amorphous InGaZnO<sub>4</sub> with a low mass density of 4.75 g cm⁻³, Zn atom (bonded to 3 O and 1 H; to 3 O without the defect; 1.69 Å from the defect) at an O vacancy holding one H (charge -1; as H on metal; the missing O was bonded to 2 Ga and 1 Zn; nearest metals Zn at 1.7 Å, Ga at 1.7 Å, Ga at 2.9 Å, Ga at 3.5 Å and In at 3.8 Å) by HSE06 on r²SCAN geometries (remark: such values missed their lab check; a learned potential made the glass; metals trap two of the electrons, and in HSE06 such forms are almost never as stable as charge +1) => C_Q (e²qQ/h) of ⁶⁷Zn -23.4 MHz